Computed values

compound & symmetry & system & method & remark & ²⁷Al Fermi contact coupling A_iso [MHz] & ²⁷Al anisotropic hyperfine constant b (A∥ = a + 2b) [MHz] \\
\hline
wurtzite AlN & P63mc & Li on Al's site next to Y on Al's site, charge -1, spin 1/2, about Cs symmetry, nucleus: Al with 4 N at 1.87 to 1.90 Å, 3.09 Å from the atom with the most spin & DD-PBE0 on HSE06 geometries & the isotropic part lacks core polarization & 3.52 & 0.40 \\
alpha-aluminium oxide & - & C_Al–Si_Al complex, charge -1, spin 1/2, about C1 symmetry, nucleus: Al with 6 O at 1.83 to 2.10 Å, 3.13 Å from the atom with the most spin & DD-PBE0 on HSE06 geometries & the isotropic part lacks core polarization & 12.4 & 1.45 \\